With DFT-r2SCAN, we obtain for Bi2TaTi8 (C2/m, no. 12) a net magnetic moment μ of 0.00 μB per atom. Calculations on CsTaP2O8 (C2/m, no. 12) with DFT-r2SCAN yield a VB1–VB2 splitting of 0.06 eV. Calculations on In3CuNi2Mg3 (P-62m, no. 189) with DFT-r2SCAN yield an Im ε_inter at ħω = 0.5 eV of 84, an Im ε_inter at ħω = 0.75 eV of 57, an Im ε_inter at ħω = 1 eV of 49, an Im ε_inter at ħω = 1.25 eV of 44, an Im ε_inter at ħω = 1.5 eV of 23 and an Im ε_inter at ħω = 2 eV of 23. With DFT-r2SCAN, we obtain for Ga3MnLa (Pm-3m, no. 221) an E_form of -0.46 eV/atom. With r2SCAN+U, we obtain for Na2MnS2O8 (C2/c, no. 15) a nearest-neighbour S–O distance of 1.47 Å, a nearest-neighbour Mn–O distance of 2.15 Å and a nearest-neighbour Na–O distance of 2.30 Å. Calculations on Ag6ThBr12 (R-3) with r2SCAN+rVV10 yield a volume per atom of 28.8 Å3/atom. Calculations on TiZrHf (P-6m2, no. 187) with DFT-r2SCAN yield a saturation magnetisation μ_0M_s of 0.028 T and a spin polarization ratio at the Fermi level of 5 %. Calculations on Ca3YbN2I2 (P3m1) with DFT-r2SCAN yield an E_form of -1.39 eV/atom. With DFT-r2SCAN, we obtain for AgTi3 (P4/nmm, no. 129) a real part of the relative permittivity at 633 nm of -6.6 and an imaginary relative permittivity (2nk) at 633 nm of 22. Calculations on MnMoNb4 (P4/mmm, no. 123) with DFT-r2SCAN yield an E_form of -0.01 eV/atom. With DFT-r2SCAN, we obtain for TiLaRbO4 (P4/nmm, no. 129) an in-plane electron effective mass m*ab of 0.60 m0. With DFT-r2SCAN, we obtain for Ca4SnP (P4/mmm) (remark: metallic, and in good metals electrons carry most of the heat) a κe (Wiedemann–Franz, 300 K) of 17 W m-1 K-1, a K/G of 1.65, a longitudinal acoustic velocity of 5.07 km/s, a shear wave velocity of 2.94 km/s, a Debye-averaged speed of sound of 3.26 km/s, a ΘD of 310 K and a theoretical minimum κL of 0.62 W m-1 K-1. With DFT-r2SCAN, we obtain for Zn2AuBa2 (C2/m, no. 12) a plasma frequency ωp of 2.80 eV, an rms band velocity at the Fermi level of 3.60 ×10⁵ m/s, a ρλ of 24.6 ×10⁻¹⁶ Ω m², a smallest intraband plasma frequency of 2.22 eV, a maximum plasma frequency of 3.06 eV and a ρλ product along the best axis of 21.3 ×10⁻¹⁶ Ω m². With DFT-r2SCAN, we obtain for NaNbO3 (Pmc21) an n-type DOS effective mass of 0.63 m0, a conduction band effective density of states Nc at 300 K of 1.3e+19 cm^-3, an energy offset of the second conduction band from the first of 0.32 eV, an effective mass (holes) of 3.6 m0, a valence band DOS mass of 8.2 m0 and a hole effective density of states (Nv) at 300 K of 5.9e+20 cm^-3. With DFT-r2SCAN, we obtain for TiMn6Ge6 (P6/mmm) a CIELAB lightness of 78, a CIELAB a* (+ red, − green) of 1, a colour coordinate b* of 4 and a CIELAB chroma of 5. Calculations on Zn4Pt5Nb (P4/mmm, no. 123) with DFT-r2SCAN yield a plasma frequency ωp of 5.93 eV, an rms band velocity at the Fermi level of 8.27 ×10⁵ m/s, a ρλ of 12.2 ×10⁻¹⁶ Ω m², a smallest intraband plasma frequency of 5.80 eV, a maximum plasma frequency of 6.18 eV and a ρλ product along the best axis of 11.2 ×10⁻¹⁶ Ω m².